DFT results

crystal	symmetry	system	theory	remark	substitution energy [eV]
Fe<sub>5</sub>Ge<sub>3</sub>	#193	point defect Al<sub>Ge</sub>, substituted fraction x = 1/12	optB86b-vdW	doubtful: it includes the strain energy of another functional's geometry	-0.39
Pd<sub>2</sub>Pt<sub>5</sub>Mg	#12	point defect Ni<sub>Pd</sub>, substituted fraction x = 1/8	SCAN+rVV10	doubtful: it includes the strain energy of another functional's geometry	0.24
InRh<sub>3</sub>	#139	point defect Tl<sub>In</sub>, substituted fraction x = 1/8	PET-OMAD-S (machine-learned potential)	-	1.16
BaO<sub>8</sub>Cl<sub>2</sub>	#70	point defect F<sub>O</sub> (2-fold site), substituted fraction x = 1/32	DFT-r2SCAN	-	-0.10
Mg2AgInTe4	I-42m	Ga substituting for In, 1 in 4	PBEsol+D3(BJ)	doubtful: it includes the strain energy of another functional's geometry	-0.06
Cu<sub>7</sub>SrO<sub>12</sub>	#204	point defect C<sub>O</sub>, substituted fraction x = 1/24	DFT-PBEsol	doubtful	2.38
Ge<sub>2</sub>N<sub>2</sub>O	#36	point defect Se<sub>N</sub>, substituted fraction x = 1/16	DFT-PBEsol	doubtful	2.78
InSn<sub>2</sub>SbSe<sub>5</sub>	#4	point defect Bi<sub>Sn</sub> (2-fold site), substituted fraction x = 1/8	SevenNet-l3i5 (machine-learned potential)	doubtful: it includes the strain energy of another functional's geometry	0.51
silver aluminium diselenide	#115	point defect Zn<sub>Ag</sub>, substituted fraction x = 1/8	PBEsol+D3(BJ)	doubtful: it includes the strain energy of another functional's geometry	0.38
cadmium carbodiimide	#166	point defect B<sub>C</sub>, substituted fraction x = 1/16	DFT (LDA)	doubtful: it includes the strain energy of another functional's geometry	-0.22
GeS<sub>2</sub>O<sub>8</sub>	#12	point defect Cl<sub>O</sub> (site 3 of 3), substituted fraction x = 1/24	HSE06+D3(BJ)	-	2.89
ordered Mg<sub>0.2</sub>Hg<sub>0.8</sub>Te	#8	point defect Br<sub>Te</sub> (site 5 of 5), substituted fraction x = 1/15	MS1	doubtful: it includes the strain energy of another functional's geometry	-0.34
In<sub>2</sub>AgNaTe<sub>4</sub>	#121	point defect Hg<sub>In</sub>, substituted fraction x = 1/8	DFT-PBEsol	-	0.92
PdNa<sub>2</sub>S<sub>2</sub>	#36	point defect Cd<sub>Na</sub> (7-fold site), substituted fraction x = 1/12	DFT-r2SCAN	-	1.73
GdNbO4	C2/c	Ti substituting for Gd, 1 in 4	SevenNet-0 (machine-learned potential)	-	3.30
Mo<sub>5</sub>Ti<sub>5</sub>Ge<sub>3</sub>Si<sub>3</sub>	#8	point defect Zr<sub>Ti</sub> (next to 2 Ge, 2 Mo, 3 Si and 4 Ti), substituted fraction x = 1/10	DFT-PBEsol	-	0.10
L12 Co<sub>3</sub>Ta	-	point defect Sb<sub>Ta</sub>, substituted fraction x = 1/8	optB86b-vdW	doubtful: it includes the strain energy of another functional's geometry	1.50
Hf2ZrNbS8	P3m1	Cl substituting for S (site 1 of 8), 1 in 32	r²SCAN+D3(BJ)-ATM	-	0.00
K<sub>2</sub>Mg<sub>2</sub>AsBi	#99	point defect Cu<sub>Mg</sub>, substituted fraction x = 1/8	r²SCAN+rVV10	-	1.93
SnZrBa<sub>2</sub>O<sub>6</sub>	#139	point defect S<sub>O</sub>, substituted fraction x = 1/18	r²SCAN+D3(BJ)	-	3.78
W<sub>3</sub>Ta<sub>2</sub>S<sub>5</sub>Se<sub>5</sub>	#8	point defect P<sub>Se</sub> (site 1 of 5), substituted fraction x = 1/15	rVV10	-	1.08
tetragonal WO3	P4/ncc	Ir substituting for W, 1 in 8	AM05	doubtful: it includes the strain energy of another functional's geometry	7.22
RhIrAl4	P4/mmm	Ru substituting for Rh, 1 in 4	revTPSS	doubtful: it includes the strain energy of another functional's geometry	0.51
Al<sub>2</sub>La<sub>3</sub>Mg	#123	point defect Zn<sub>Al</sub>, substituted fraction x = 1/8	DFT (LDA)	doubtful: it includes the strain energy of another functional's geometry	0.08